Computed values

## La2ZnCdSi2 (Imm2), 1 + 1 superlattice
DFT (PBEsol) results
near-Fermi-level density of states (DOS, window half-width ≈ 0.4 eV): 0.658 states/eV per atom

## orthorhombic TiTa intermetallic (Pmmn)
HSE06 hybrid DFT results
remark: doubtful: it includes the strain energy of another functional's geometry
ΔH$_{f}$: 0.08 eV atom⁻¹

## HfZrB4 (P6/mmm), 2 + 2 superlattice
DFT (PBEsol) results
elastic constant C$_{33}$: 461.0 GPa
elastic constant C$_{44}$: 270.7 GPa
Poisson's ratio (Hill): 0.133
longitudinal wave velocity of the polycrystalline aggregate: 8.204 km/s
shear sound speed (polycrystalline): 5.340 km/s
Debye characteristic temperature from elastic data: 811.7 K

## Ir4CoPtNi2 (P-4m2), 1 + 1 superlattice
AM05 results
calculated energy band gap: 0.00 eV

## rock-salt ZnS (Fm-3m)
DFT-LDA results
near-Fermi-level density of states (DOS, window half-width ≈ 0.4 eV): 0.267 states/eV per atom

## trigonal barium strontium zirconium arsenide BaSrZr$_{2}$As$_{4}$ (P-3m1), superlattice with a 2 + 2 repeat
r2SCAN meta-GGA results
ΔH$_{f}$: -1.35 eV atom⁻¹

## tetragonal hafnium niobium nitride HfNb$_{2}$N (P4/nmm)
r2SCAN meta-GGA results
near-Fermi-level density of states (DOS, window half-width ≈ 0.4 eV): 0.794 states/eV per atom

## fergusonite LuTaO$_{4}$ (C2/c)
r2SCAN meta-GGA results
harmonic average of the effective mass of holes over crystal directions: 1.835 m_0

## orthorhombic InGaAsSb (P222$_{1}$)
DFT (PBEsol) results
R(589 nm): 39.86 %
589 nm refractive index: 3.923
k at 589 nm: 1.362
k at 193 nm: 2.223

## iron chloride FeCl$_{2}$, two-dimensional crystal, double layer, interlayer rotation 180°, Cl–Cl eclipsed across the interface
rev-vdW-DF2 results
total magnetic moment per atom: 1.33 Bohr magnetons per atom

## MoRh2Al3 (P4/mmm)
r2SCAN meta-GGA results
atomic volume: 13.8 Å³ per atom

## tetragonal Ti$_{4}$CN (I-4m2), superlattice with a 1 + 1 repeat
DFT (PBEsol) results
near-Fermi-level density of states (DOS, window half-width ≈ 0.4 eV): 0.608 states/eV per atom

## monoclinic Rh$_{2}$BiSbS$_{2}$ (P2$_{1}$), superlattice with a 4 + 4 repeat
vdW-DF2 results
remark: doubtful: it includes the strain energy of another functional's geometry
ΔH$_{f}$: -0.32 eV atom⁻¹

## orthorhombic hafnium cobalt boride HfCoB$_{3}$ (Cmcm)
HISS results
calculated energy band gap: 0.00 eV

## orthorhombic barium silver sulfide BaAgS$_{2}$ (Cmcm)
TM results
near-Fermi-level density of states (DOS, window half-width ≈ 0.4 eV): 0.388 states/eV per atom

## orthorhombic tungsten hafnium vanadium sulfide W$_{2}$HfVS$_{8}$ (Pmm2), superlattice with a 1 + 1 repeat
r²SCAN+D3(BJ) results
mean Hf–neighbor distance (6 nearest neighbors): 2.498 Å